Computed values

r2SCAN meta-GGA run on Co1 Ir5 V2 (Pbam) finished: shortest V–Ir distance = 2.58 angstrom, shortest Co–Ir distance = 2.60 angstrom
r2SCAN+U+rVV10 run on VF3·3H2O (R3m) finished: shortest O–H distance = 0.99 angstrom, shortest H–F distance = 1.60 angstrom, shortest V–F distance = 1.93 angstrom
r2SCAN+U run on Cl6 Cu1 Fe1 Rb2 (Fm-3m) finished: shortest Fe–Cl distance = 2.43 angstrom, shortest Cu–Cl distance = 2.50 angstrom, shortest Rb–Cl distance = 3.49 angstrom
r2SCAN+rVV10 run on Cs2 Mg1 Te4 Ti1 (Fddd) finished: shortest Ti–Te distance = 2.62 angstrom, shortest Mg–Te distance = 2.76 angstrom, shortest Cs–Te distance = 3.89 angstrom
r2SCAN meta-GGA run on ordered TiGa1.5Al0.5 (Cmmm) finished: shortest Ga–Ga distance = 2.65 angstrom, shortest Ti–Ga distance = 2.68 angstrom, shortest Ti–Al distance = 2.73 angstrom
r2SCAN meta-GGA run on Ca4 Ga1 Ni3 (Pmm2) finished: shortest Ni–Ni distance = 2.25 angstrom, shortest Ni–Ga distance = 2.33 angstrom, shortest Ca–Ni distance = 2.85 angstrom, shortest Ca–Ga distance = 3.05 angstrom
r2SCAN meta-GGA run on Ca3 Ga1 Ge3 (Imm2) finished: shortest Ga–Ge distance = 2.46 angstrom, shortest Ge–Ge distance = 2.53 angstrom, shortest Ca–Ge distance = 3.04 angstrom
r2SCAN meta-GGA run on LaFe2Ge2 (I4/mmm) finished: shortest Fe–Ge distance = 2.48 angstrom, shortest La–Ge distance = 3.18 angstrom
r2SCAN+U run on Mo1 Na2 O6 Re1 (P2_1/c) finished: shortest Re–O distance = 1.88 angstrom, shortest Mo–O distance = 2.03 angstrom, shortest Na–O distance = 2.40 angstrom
r2SCAN meta-GGA run on Ga1 In3 Sn1 (P2_1/m) finished: shortest In–Ga distance = 2.87 angstrom, shortest Ga–Sn distance = 2.94 angstrom
r2SCAN+rVV10 run on rocksalt thallium(I) bromide (Fm-3m) finished: shortest Tl–Br distance = 3.30 angstrom
r2SCAN meta-GGA run on Gd5Pt2In4 (Pbam) finished: shortest Gd–Pt distance = 2.88 angstrom, shortest Pt–In distance = 2.96 angstrom, shortest Gd–In distance = 3.26 angstrom